{"compound": "CaSi/AlGaAs2(001) interface", "method": "r2SCAN with HSE06 band edges", "remark": "this method failed a lab check: a barrier's change between two contacts on one III–V crystal; this method failed a lab check: a barrier's change between two nitrides or other such compounds on Si or Ge", "electron barrier [eV]": 0.778, "hole barrier [eV]": 0.962}
{"compound": "WC(10-10) [P-6m2] with a TiB(210) [Pnma] overlayer, coincidence cell 3", "method": "r2SCAN+rVV10", "work of separation [J/m²]": 4.68, "shortest distance across [Å]": 1.59, "contact potential [eV]": -1.21}